First-principles data

We ran HSE06@PBE on CdAs₂ (space group I4₁22) and found that its calculated smallest direct gap is 1.404 eV. We ran r²SCAN on RuAgO₄ (space group I4̄) (remark: doubtful: it relaxed to a cell whose proportions differ from the given one's by over 8%) and found that its calculated bandgap is 0.0 eV.